Calculated properties

Formula	Symmetry	Method	Remark	Result
rhombohedral Rh3 Sr2 Zn1	R-3m, no. 166	r²SCAN	-	energy of formation -0.36 eV/atom
orthorhombic Al3 Nb12 Ti1	Pmmm, no. 47	r²SCAN	-	mean Bader basin volume (Ti) 12.0 Å³; mean Bader basin volume (Nb) 18.4 Å³; mean Bader basin volume (Al) 15.8 Å³
monoclinic Bi1 Cu2 Pd8	C2/m, no. 12	r²SCAN	-	permittivity at 633 nm (ε1) -9.0; permittivity at 633 nm (ε2) 20
monoclinic Fe1 Ge1 Ni2	P21/m, no. 11	r²SCAN	-	mean Bader basin volume (Ni) 11.1 Å³; mean Bader basin volume (Fe) 10.6 Å³; mean Bader basin volume (Ge) 13.4 Å³
tetragonal Mg1 Pt4 Ti1 Zn2	P4/mmm, no. 123	r²SCAN	-	permittivity at 633 nm (ε1) 1.3; permittivity at 633 nm (ε2) 18
monoclinic Ce1 Rb2 Te3	C2/m, no. 12	r2SCAN+rVV10	-	nearest neighbours (Ce–Te) 3.11 Å; nearest neighbours (Rb–Te) 3.47 Å
Sc4Pd3Al	P4/mmm	r²SCAN	-	absorption of a small sphere in water (400 to 700 nm) 26 μm²/μm³; absorption of a small sphere in water (700 to 1350 nm) 7.5 μm²/μm³
MgAlIO6	P-31c	r2SCAN shifted to the HSE06 gap	-	refractive index at 589 nm (across c) 1.86; refractive index at 589 nm (along c) 1.78
orthorhombic Hf2 In3 Mg1	Cmmm, no. 65	r²SCAN	-	mean Bader basin volume (Mg) 6.8 Å³; mean Bader basin volume (Hf) 19.3 Å³; mean Bader basin volume (In) 27.5 Å³
monoclinic Al1 F8 In1 Mg2	C2/m, no. 12	r²SCAN	-	mean electron mass 1.00 m_e
AgMnS2	C2/m	r²SCAN	elastically unstable	elastic constant (C46) -16.7 GPa
monoclinic Cr1 S4 Ti1 V1	Cm, no. 8	r²SCAN	-	nearest neighbours (Cr–S) 2.38 Å; nearest neighbours (Ti–S) 2.40 Å; nearest neighbours (V–S) 2.43 Å
BaAgIn2Sn	I4mm	r²SCAN	-	states at Fermi level with spin-orbit coupling 0.23 per eV per atom
hexagonal Ag1 Au3 Mg5	P63/mcm, no. 193	r²SCAN	-	unscreened plasma energy of free electrons 6.26 eV; least unscreened plasma energy over polarisations 6.12 eV; lowest plasmon 8.34 eV; plasmonic quality −ε1/ε2 at 633 nm 2.4; sunlight absorbed by an opaque piece 16 %; daylight through a 10 nm film 31 %
orthorhombic Co2 F8 Na1 Y1	Cmmm, no. 65	r2SCAN+U	-	net moment 0.00 μB/atom
orthorhombic Ba1 Ca1 Cd2 F8	Pmmm, no. 47	r²SCAN	-	nearest neighbours (Ca–F) 2.34 Å; nearest neighbours (Cd–F) 2.35 Å; nearest neighbours (Ba–F) 2.55 Å